## titanium monoaluminide in P4/mmm, Ar trapped at a vacancy of Al
r2SCAN results
remark: not checked against measurements; run without spin, though r2SCAN would give the crystal moments
common logarithm of the vacancy content per matrix atom that puts half of the Ar in Ar–vacancy complexes at 100 °C: -63.5
common logarithm of the vacancy content per matrix atom that puts half of the Ar in Ar–vacancy complexes at 400 °C: -35.6
common logarithm of the vacancy content per matrix atom that puts half of the Ar in Ar–vacancy complexes at 800 °C: -22.6

## titanium monosilicide in Pnma, Ar trapped at a vacancy of Si
r2SCAN results
remark: not checked against measurements; the small cell strains the interstitial, raising its energy
common logarithm of the vacancy content per matrix atom that puts half of the Ar in Ar–vacancy complexes at 100 °C: -80.9
common logarithm of the vacancy content per matrix atom that puts half of the Ar in Ar–vacancy complexes at 400 °C: -45.2
common logarithm of the vacancy content per matrix atom that puts half of the Ar in Ar–vacancy complexes at 800 °C: -28.6